Simulation summary

| Compound | Symmetry | Case | Functional | ΔE relative to the R3m ordered structure (20% unlike pairs) [meV per atom] |
|---|---|---|---|---|
| ordered YSc0.5Al0.5N2 | R3m | R3m ordered phase, 30% dissimilar pairs | PBEsol | -4.084 |
| yttrium scandium aluminum nitride (YSc2Al2N5) | R3m | R3m ordered phase, 10% dissimilar pairs | PET-OMAD-S (machine-learned potential) | 3.378 |